Calculations on fcc Cu Σ5 (310)[001] symmetric tilt grain boundary with Mo segregant (replacing Cu, 1.24 solute atoms per nm²) with r²SCAN (remark: the functionals differ on the solute's moment) yield a magnetic moment of the Mo solute of 1.36 μ_B.